{"compound": "hexagonal ordered Hf0.25Zr0.75", "space_group": "P6/mmm", "system": "slab: large", "method": "RPBE", "relative adsorption energy E_ad(H) − E_ad(OH) at the RPBE level [eV]": 1.19}